AgAl [P-3, #147], neutral V_Al, 36-atom supercell | EV93 | electronic density of states near the Fermi level (within about 0.4 eV) 0.262 states/eV per atom
ZrPtSi [P63mc], Cu substituting for Pt, 1 in 12 | WC (remark: doubtful: it includes the strain energy of another functional's geometry) | substitutional energy 1.61 eV
ZrTeHI [R3m, #160] | DFT-LDA (remark: doubtful: it includes the strain energy of another functional's geometry) | ΔHf -1.07 eV atom⁻¹
SrB2C2, (100) film, about 8 Å thick ({110} on the underlying tetragonal axes), with Al for the outermost B | GGA-PBEsol | E_vac − EF 4.15 eV
Cs2NaScH6, (110) film, thickness ~9 Å, F replacing the outermost H atoms | HSE06 hybrid DFT | electron affinity 1.77 eV
In4GaAlN3As3 [Cm, #8] | r2SCAN meta-GGA | electronic density of states near the Fermi level (within about 0.4 eV) 0.147 states/eV per atom | alloy formation enthalpy from the P31m parent compounds Ga5AlN3As3 and In5AlN3As3 -43.25 meV per atom
(111)-oriented PuRh3 surface [Pm-3m, #221], 6.8 Å thick | GGA-PBEsol | E_vac − EF 4.13 eV
SrNiAl2 [R-3m], (11-20) surface, 8.3 Å film | HSE06 hybrid DFT | E_vac − EF 3.47 eV
Mo3CrC4 [Imm2], (100) surface, 7.1 Å film | BLYP | E_vac − EF 3.78 eV
Pt4Sn3GeSe4 [P1] | HSE06 hybrid DFT | mean atomic volume 20.1 Å3/atom
Ca5Ir3O12 [P-62m], Na substituting for Ir, 1 in 6 | TM | electronic density of states near the Fermi level (within about 0.4 eV) 0.575 states/eV per atom
Co2AgCu2Al5 [Cm] | GGA-PBEsol (remark: doubtful: the average over energy may be far from the value at the Fermi level itself, and can even change the other way) | electronic density of states near the Fermi level (within about 0.4 eV) 0.403 states/eV per atom
PdSeS [P213] | r2SCAN meta-GGA | ΔHf -0.27 eV atom⁻¹
PtTeSe4, sheet | HSE06 hybrid DFT | computed max. energy gap near EF 1.060 eV | computed energy separation between the highest filled and lowest empty states 1.060 eV
(100)-oriented BaSiTe3 surface [P-1, #2], 5.6 Å thick | HSE06 hybrid DFT | electron affinity 3.36 eV
Fe2Pt5Ni5 [C2/m, #12] | GGA-PBEsol | electronic density of states near the Fermi level (within about 0.4 eV) 1.204 states/eV per atom | spin polarization around the Fermi energy -30.39 % | highest spin moment of any atom 2.941 μ_B
TaV3Te8 [R-3m, #166], sheet, 2L | r2SCAN+D3(BJ) | magnetic moment 0.39 Bohr magnetons per atom
(010)-oriented InGa2AsSb2 surface [Imm2, #44], 12.9 Å thick | r2SCAN meta-GGA | electron affinity 4.01 eV
(11-20)-oriented LiCrSe2 surface [P-3m1, #164], 10.9 Å thick | HSE06 hybrid DFT | surface energy γ 0.82 J m-2
cubic Hf3N4, neutral V_N, 28-atom cell, N-rich growth conditions | r2SCAN meta-GGA (remark: doubtful) | formation energy 3.94 eV
Y2PdAuAl4 [Pm, #6] | GGA-PBEsol | mean atomic volume 18.7 Å3/atom
(010)-oriented FePd5 surface [Cmmm, #65], 5.7 Å thick | HSE06 hybrid DFT (remark: doubtful) | E_vac − EF 4.86 eV
ZrNb2C2 [Immm], (100) surface, 4.8 Å film | GGA-PBEsol | surface energy γ 3.36 J m-2
2H-BaNiO3 [P63/mmc], (11-20) surface, 8.4 Å film | r2SCAN meta-GGA | surface energy γ 1.05 J m-2
Sn6Si5C [Cm] | PET-OMat-S (machine-learned potential) | compression modulus 59 GPa
(010)-oriented Sc6SiSe5 surface [C2/m, #12], 17.2 Å thick | r2SCAN meta-GGA | electronic density of states near the Fermi level (within about 0.2 eV) 0.546 states/eV per atom
SrIr2In2 [P4/nmm], (100) surface, 4.5 Å film | PET-MAD-S 1.6 (machine-learned potential) | surface energy γ 0.79 J m-2
chalcopyrite CuAlS2, P_Cu, 1 of 8 replaced | DD-RSH-CAM | computed max. energy gap near EF 2.610 eV | computed energy separation between the highest filled and lowest empty states 2.610 eV; vs measured: undoped CuAlS2 (chalcopyrite, I-42d): band gap 3.5 eV (direct)
Co4IrPtPd2Si4 [I-42m, #121] | OFR2 (remark: doubtful: it includes the strain energy of another functional's geometry) | ΔHf -0.41 eV atom⁻¹
ScZr2Zn5 [I4/mmm, #139] | HSE06 hybrid DFT (remark: doubtful: it includes the strain energy of another functional's geometry) | ΔHf -0.29 eV atom⁻¹
(110)-oriented Y2PtAg surface [P4/mmm, #123], 9.9 Å thick | HSE06 hybrid DFT | computed band gap 0.00 eV
4H-ZnS, Cr_Zn (site 1 of 2), 1 of 16 replaced | r2SCAN+rVV10 | substitutional energy 1.11 eV